{"formula": "H-transfer step from adsorbed AlHCl to the Mo(110) surface, AlHCl* → AlCl* + H*", "xc": "optB88-vdW//rev-vdW-DF2", "remark": "the same calculation in rev-vdW-DF2 missed its lab check", "activation energy (Ea) relative to the adsorbed reactant state [eV]": 0.19}
{"formula": "conversion of the ring species cyclo[C(CH2CH3)CH2CH2CHCHCH]* to cyclo[C(CH2CH3)CH2CHCHCHCH]* with release of H* onto Ru(10-15)", "xc": "r²SCAN+rVV10//rev-vdW-DF2", "remark": "the same calculation in rev-vdW-DF2 missed its lab check", "activation energy (Ea) relative to the adsorbed reactant state [eV]": 0.25, "transition-state level on the energy profile, with the gas-phase reactant as zero [eV]": -3.37}